Computed values

Compound, Space group, Case, Method, Remark, Result
cubic Laves phase TaCr2, -, r²SCAN geometry, r2SCAN + Boltzmann transport with a constant relaxation time, this method missed its lab check on Hall coefficients for a constant mean free path, ordinary low-field Hall coefficient R_H at 295 K (negative for electrons) 2.52 ×10⁻¹⁰ m³/C
hexagonal HfBe2, P6/mmm, r²SCAN geometry, HSE06 + Boltzmann transport with a constant relaxation time, the same calculation in r2SCAN missed its lab check on Hall coefficients for a constant mean free path; the lattice has imaginary phonons at 295 K in one or more functionals, ordinary Hall coefficient R_0 at 295 K in a weak field parallel to a (negative for electron-like carriers) 0.876 ×10⁻¹⁰ m³/C; normal Hall coefficient at 295 K in a weak magnetic field parallel to c (negative for n-type conduction) 3.43 ×10⁻¹⁰ m³/C; direction-averaged initial slope dρ_H/dB of the ordinary Hall resistivity at 295 K (negative if electron-like) 1.73 ×10⁻¹⁰ m³/C
hexagonal YNiIn, P-62m, r²SCAN geometry, r2SCAN + SOC + Boltzmann transport with a constant relaxation time, the same calculation in r2SCAN missed its lab check on Hall coefficients for a constant mean free path; so anisotropic that a polycrystal's value can lie far from the mean, ordinary Hall coefficient R_0 at 295 K in a weak field parallel to a (negative for electron-like carriers) 1.65 ×10⁻¹⁰ m³/C; normal Hall coefficient at 295 K in a weak magnetic field parallel to c (negative for n-type conduction) 10.3 ×10⁻¹⁰ m³/C; direction-averaged initial slope dρ_H/dB of the ordinary Hall resistivity at 295 K (negative if electron-like) 4.55 ×10⁻¹⁰ m³/C
orthorhombic Rh2Ge, Pnma, "r2SCAN-relaxed structure, b < a < c", r2SCAN + SOC + Boltzmann transport with a constant mean free path, the same calculation in r2SCAN missed its lab check, "ordinary Hall coefficient R_0 at 295 K in a weak field parallel to a (negative for electron-like carriers) 1.80 ×10⁻¹⁰ m³/C; normal Hall coefficient at 295 K (low field along b, negative for n-type conduction) -1.62 ×10⁻¹⁰ m³/C; normal Hall coefficient at 295 K in a weak magnetic field parallel to c (negative for n-type conduction) -3.52 ×10⁻¹⁰ m³/C; direction-averaged initial slope dρ_H/dB of the ordinary Hall resistivity at 295 K (negative if electron-like) -1.11 ×10⁻¹⁰ m³/C"